Q: What does PBEsol give for perovskite BaTiO3 with 4 Ti replaced by Zr in a supercell of 8 formula units (one quasi-random structure, cell and atomic positions fully optimized) (remark: not checked against measurements)?
A: The ΔE vs. 0.5 BaTiO3 (perovskite) + 0.5 BaZrO3 (perovskite) is 39.4 meV per formula unit.